DFT results

a mean-field microkinetic model on optB88-vdW//rev-vdW-DF2 (worse than guessing on published processes) predicts that thermal ALD of Mo on Mo(110) using MoO2F2 and B2H6 (doses: 10 Pa for 2 s then 100 Pa for 10 s, with 5 s purges) (remark: this model missed its lab check; saturation is unsure, as dense layers rebuild the surface; no growth of Mo, with solid B6O favoured; that may be false, as this functional puts deposition too far uphill) has a net Mo growth per cycle (100 °C) of 0.00 atoms/nm² and a net Mo growth per cycle (200 °C) of 0.00 atoms/nm².